With MACE-MPA-0 (machine-learned potential), we obtain for trigonal CsKNaSb (No. 164) an isotropic shear modulus μ (Hill approximation) of 7.92 GPa, an aggregate Young's modulus Y (VRH) of 19.53 GPa, a C<sub>11</sub> of 29.48 GPa, a C<sub>12</sub> of 9.69 GPa, a C<sub>13</sub> of 6.87 GPa and a C<sub>33</sub> of 13.33 GPa.